Calculated properties

| crystal | symmetry | system | theory | remark | result |
|---|---|---|---|---|---|
| HfZrO4 | No. 2 | O-site P (PO), an ordered alloy, on the 2i site with 1 Hf + 2 Zr + 1 O neighbours at a mean 2.20 Å | HSE06 | - | distance from the P atom to its nearest neighbour, Zr (charge -1) 2.41 Å; displacement of the P atom from the lattice site (charge -1) 0.91 Å |
| the gas-phase dissociative electron attachment e⁻ + TeH(OSiMe3) → TeH⁻ + OSiMe3 | - | - | CCSD(T)//ωB97X-D3(BJ) | not checked against measurements | thermochemical threshold energy at 0 K 0.72 eV |
| the gas-phase dissociative electron attachment e⁻ + BH2(SiMe3) → BH(SiMe3)⁻ + H | - | - | PBE0-D3(BJ)//ωB97X-D3(BJ) | not checked against measurements | thermochemical threshold energy at 0 K 3.17 eV |
| neutral loss of SiH3 on electron ionization of gaseous (CH2SiH3)2 (products: SiH3CH2CH2⁺ + SiH3 + 2 e⁻) | - | parent molecule: 1,4-disilabutane | r²SCAN-D4//ωB97X-D3(BJ) | not checked against measurements | thermochemical threshold energy at 0 K 10.36 eV |